Computed values

## Σ11 (332)[1-10] symmetric tilt grain boundary in CsCl-type NiAl
PBEsol results
remark: not checked against measurements
grain boundary energy: 0.822 J/m²

## wurtzite-structure GaN containing 4.17 at.% magnesium and 4.17 at.% hafnium relative to total cations, σ = 0, monodomain, single SQS configuration, Ga₄₄Mg₂Hf₂N₄₈
HSE06 results
remark: not checked against measurements
elastic tensor component C11: 346 GPa
elastic tensor component C12: 133 GPa
elastic tensor component C13: 102 GPa
elastic tensor component C33: 363 GPa
elastic tensor component C44: 94 GPa

## reaction Mo((CH3)3CN)2(N(CH3)2)2* → Mo(CH3C(CH2)(CH3)N)((CH3)3CN)(N(CH3)2)2* + H* on Mo(110) precovered with 24.0 B per nm², surface cell area 1.75 nm²
r2SCAN+rVV10//rev-vdW-DF2 results
remark: the same calculation in rev-vdW-DF2 missed its lab check on clean surfaces' barriers; the search may have missed a lower arrangement of the layer
transition-state energy relative to the adsorbed reactant: 1.63 eV
transition-state energy relative to the gas-phase reactant: -2.46 eV

## the product complex of the gas-phase abstraction TiCl3 + H → TiCl2 + HCl, triplet
ωB97X-D3(BJ) results
relative entropy at 298 K and 1 bar (vs. separated reactants): -77.5 J/(mol K)
overall charge on the first reactant's atoms by Hirshfeld (stockholder) partitioning: -0.14 e
sum of atomic spin populations over the first reactant: 2.00